Simulation summary

Task: estimate the r2SCAN result for Co1 H5 Li1 Y1 [No. 129].
Answer: density 3.48 g/cm³ and cohesive energy 3.19 eV/atom

Task: estimate the r2SCAN+rVV10 result for Hf1 Rb2 S3 [No. 12].
Answer: density 3.75 g/cm³, energy above competing phases 101 meV/atom and cohesive energy 4.56 eV/atom

Q: What does r2SCAN give for B4CO4 [I-4]?
A: The density is 3.30 g/cm³ and the cohesive energy is 6.70 eV/atom.

Q: What does r2SCAN give for Pd3 Rh1 Zn4 [No. 229]?
A: The density is 10.35 g/cm³, the energy above competing phases is -13 meV/atom, the cohesive energy is 3.54 eV/atom and the states at Fermi level is 0.24 per eV per atom.

Q: What does r2SCAN give for Bi9O8Te3 [C2/m]?
A: The density is 9.60 g/cm³, the energy above competing phases is 59 meV/atom, the cohesive energy is 3.37 eV/atom and the states at Fermi level is 0.15 per eV per atom.

When Sb1 U1 (Fm-3m) is measured, the cohesive energy is 930 kJ/mol (heats of formation). When Sb1 U1 (NaCl type, Fm-3m) is measured, the density is 9.98 g/cm³.
Q: What does r2SCAN+rVV10 give for Sb1 U1 [No. 166]?
A: The density is 9.64 g/cm³, the energy above competing phases is -73 meV/atom, the cohesive energy is 5.06 eV/atom and the states at Fermi level is 0.29 per eV per atom.

As measured, Nb3 Ni1 S6 (P6322) has a density of 5.15 g/cm³ (X-ray).
Q: What does r2SCAN give for Nb3 Ni1 S6 [No. 182]?
A: The density is 5.04 g/cm³, the energy above competing phases is -11 meV/atom, the cohesive energy is 5.36 eV/atom and the states at Fermi level is 0.37 per eV per atom.

Task: estimate the r2SCAN result for Na3Sn3BiSb2 [P63mc].
Answer: density 5.00 g/cm³, energy above competing phases 11 meV/atom, cohesive energy 2.55 eV/atom and states at Fermi level 0.04 per eV per atom

Q: What does HSE06 give for SrHo2O4 [Pnma]?
A: The density is 7.93 g/cm³ and the energy above competing phases is -1 meV/atom.

Task: estimate the r2SCAN result for LiMnTe2 [P312].
Answer: density 5.56 g/cm³, energy above competing phases 54 meV/atom, cohesive energy 3.03 eV/atom and states at Fermi level 0.30 per eV per atom

Q: What does r2SCAN+U give for Al1 Co1 K2 O4 [No. 5]?
A: The density is 3.23 g/cm³ and the energy above competing phases is 24 meV/atom.

Q: What does r2SCAN give for Cu1 F4 K1 [No. 189]?
A: The density is 3.46 g/cm³, the energy above competing phases is 11 meV/atom and the cohesive energy is 3.57 eV/atom.

When Tb(OH)3 (hexagonal, P63/m) is measured, the density is 5660 kg/m³.
Task: estimate the r2SCAN result for Tb(OH)3 [P2/m].
Answer: density 3.69 g/cm³ and energy above competing phases 219 meV/atom

Q: What does PBEsol give for KNi2Be4As2 [P4/mmm]?
A: The density is 4.47 g/cm³ and the states at Fermi level is 0.27 per eV per atom.

Task: estimate the r2SCAN+U result for F7 K1 Mn1 Zr1 [No. 63].
Answer: density 3.56 g/cm³ and energy above competing phases 2 meV/atom

Task: estimate the r2SCAN result for C2 Mn5 Si1 [No. 63].
Answer: density 6.28 g/cm³, cohesive energy 4.65 eV/atom and states at Fermi level 0.393 per eV per atom